Within HSE06, F interstitial in a monoclinic HfO2(010) stack sandwiched between TiN(001) electrodes, with 3.7 more O atoms per nm² (at interface 1, 2.6 Å away from the last atomic plane of the electrode, 9.4×10¹³ cm⁻²) (remark: one site in one model; includes a wider rearrangement of the stack; not checked against measurements) is found to have an E^f at EF of the metal electrode, vs. F2 molecules of -3.24 eV.